Simulation summary

- VNi8 [I4/mmm]: MEAM (force field) lowest optical phonon frequency at Γ (imaginary shown as negative) 159.0 1/cm
- Cr3Fe2Ir4 [Immm]: r²SCAN+rVV10 (remark: not the ground state) DOS within ~0.4 eV of EF 0.986 states/eV per atom, spin polarisation in the vicinity of the Fermi level 9.53 %, maximum site-projected spin moment 3.017 μB
- Ga5AlP4Sb2 [Pmm2]: DFT-r2SCAN a 4.012 Å, b 12.06 Å, lattice constant c 5.677 Å
- Fr2CuF6 [Fm-3m], neutral interstitial H (H_i), supercell of 36 atoms: DFT-r2SCAN maximum site-projected spin moment 0.674 μB
- Ta8Nb [I4/mmm]: DFT-HSE06 (remark: doubtful: it includes the strain energy of another functional's geometry) formation energy from the elements 0.00 eV atom⁻¹
- Mg6IrPd2 [P-3m1], (0001) surface plane, 8.5 Å thick film: DFT-HSE06 (remark: doubtful: it includes the strain energy of another functional's geometry) surface energy γ 0.98 J/m2
- CuAgSb2 [Pm]: DFT-PBEsol DOS within ~0.4 eV of EF 0.438 states/eV per atom, energy relative to the composition-weighted average of AgSb and CuSb in their Cmcm forms 29.48 meV atom⁻¹
- ordered NbWS0.5Te3.5 [P3m1], neutral interstitial Li (Li_i), supercell of 36 atoms: r²SCAN+rVV10 largest displacement magnitude among host-lattice atoms 0.317 Å